Computed values

When an O atom (bonded to 1 In, 2 Ga and 1 Zn; 2.51 Å from the defect) at an O vacancy holding two H (charge +2; as one H on metal and a hydroxyl; the missing O was bonded to 1 In, 1 Ga and 2 Zn; nearest metals Ga at 1.8 Å, Zn at 2.1 Å, In at 2.3 Å, Zn at 2.5 Å and Zn at 3.3 Å) in amorphous InGaZnO4 (cooled at 270 K/ps) is calculated with DFT-r2SCAN (remark: not checked against measurements; a learned potential made the glass; without the cell's charged background, about 0.2 eV higher per unit of positive charge; with the core hole its sign may differ), the initial-state O 1s core-level binding energy shift relative to the O average in the defect-free film is 0.06 eV and the initial-state O 1s core-level binding energy shift relative to the same atom in the defect-free structure is -0.27 eV.